First-principles data

Crystal; Space group; Case; Functional; Remark; Calculated band gap [eV]
Cu2ZnSnSeTe3; Cm, no. 8; -; hybrid DFT (HSE06); doubtful; 0.6
Y2CN2O2; P-3m1, no. 164; sheared by +4.5% between the [11-20] and [1-100] axes; DFT (PBEsol); -; 3.9
W5Mo; Cmmm; -; HISS; -; 0.0
niobium tungsten sulfide (NbWS4); P2/m, no. 10; -; GFN1-xTB (tight binding); -; 0.0